We ran band alignment (HSE06, as a correction to r2SCAN+rVV10) on a (10-10)-oriented gamma-manganese monoselenide surface (remark: about 0.3 eV less on a face of like energy) and found that its VBO for holes coming from CdTe (HSE06, most stable face) is 1.21 eV.